We ran HSE06 hybrid DFT on Ca2CuSi in Fm-3m and found that its calculated energy gap is 0.00 eV.

When VPd2Au in P4/mmm, no. 123 is calculated with HSE06 hybrid DFT, the lowest zone-center optical phonon frequency (negative if imaginary) is 72.64 cm⁻¹.

We ran DFT-LDA on SnVS4 in R3m, no. 160 (on the lattice of SnMoS4) and found that its electronic density of states near the Fermi level (within about 0.2 eV) is 0.692 states/eV per atom, its spin polarization near the Fermi level is -18.73 % and its maximum local spin moment is 0.254 μ_B.

When ZrTa2Nb3 in P4/mmm, no. 123 is calculated with optB86b-vdW, the electronic density of states near the Fermi level (within about 0.2 eV) is 1.561 states/eV per atom.